First-principles data

We ran r²SCAN on Cu$_{Al}^{0}$ (next to 6 Al, 3 Co and 3 Cu) in CoCuAl$_{4}$ (P3m1) (24-atom simulation cell) and found that its average displacement of first-nearest-neighbor atoms away from the defect site is -0.015 Å and its maximum atomic displacement in the host lattice is 0.125 Å.
When Va$_{Sc}^{0}$ (6-fold site) in Sc$_{5}$CuS$_{8}$ (F-43m) (28-atom simulation cell) is calculated with r²SCAN (remark: doubtful: the moment doesn't fit the electron count, so bands are partly filled on this k-mesh), the cell spin magnetic moment is 2.778 Bohr magnetons and the maximum site-projected spin moment is 0.365 Bohr magnetons.
We ran r2SCAN+rVV10 on vanadium replacing Fe (8-fold site) in Fe$_{5}$Si$_{3}$ (P6$_{3}$/mcm) (on 1 of 20 sublattice sites) and found that its DOS within ~0.4 eV of E$_{F}$ is 0.681 states/eV per atom, its spin polarization near E$_{F}$ is -55.95 %, its cell spin magnetic moment is 36.71 Bohr magnetons and its maximum site-projected spin moment is 2.369 Bohr magnetons.
We ran r2SCAN+SOC on the (010) surface of Ti2In (Cmcm) (14.4 Å film) (remark: doubtful: it includes the strain energy of another functional's geometry) and found that its E$_{surf}$ is 1.5 J/m^2.
We ran GAM on the (100) face of Ti$_{2}$TaW$_{2}$Mo$_{4}$ (C2/m) (film thickness 19.1 Å) (remark: doubtful: it includes the strain energy of another functional's geometry) and found that its E$_{surf}$ is 3.7 J/m^2.
We ran MACE-MPA-0+D3(BJ) (machine-learned potential) on SnGeSSe3 (P21/m) (remark: without LO-TO splitting) and found that its highest-frequency Γ mode without LO–TO splitting is 298 1/cm.
We ran r²SCAN on the (010) face of LiSbS (P2$_{1}$/m) (film thickness 6.5 Å) and found that its mean distance to the closest neighbouring atom is 2.418 Å, its film thickness (nucleus to nucleus) is 4.421 Å and its minimum atomic pair distance r$_{min}$ is 2.396 Å.
When the (100) surface of YCu2Si2 (I4/mmm) (7.9 Å film) is calculated with r²SCAN, the DOS within ~0.2 eV of E$_{F}$ is 0.383 states/eV per atom.